Q: What does PBE give for Sc2AlBiO6 (R3)?
A: The theoretical energy band gap is 2.8 eV.

Q: What does PET-OMat-S (machine-learned potential) give for ordered Ge2.5Si0.5N4 (F-43m)?
A: The ΔEf is -0.1 eV per atom.